Computed values

Crystal & Symmetry & Functional & Remark & ΔH$_{mix}$ relative to BaBrI (P4/nmm) and SrBrI (P4/nmm) [meV atom⁻¹] \\
\hline
BaSrBr$_2$I$_2$ & Imma, no. 74 & optB86b-vdW & doubtful: it includes the strain energy of another functional's geometry & 5.209 \\
BaSr$_3$Br$_4$I$_4$ & I4mm, no. 107 & PBEsol & doubtful: the cell and its end members may not have kept one structure & 3.761 \\